- Bi4Sb2SeTe8 (Cm), 2D form, number of layers: 2: rev-vdW-DF2 (remark: doubtful) ionization energy 5.29 eV
- Ni4Pt3Co2Fe3 (Pm): DFT-PBEsol lattice constant a 5.160 Å, lattice constant b 3.602 Å, lattice constant c 8.134 Å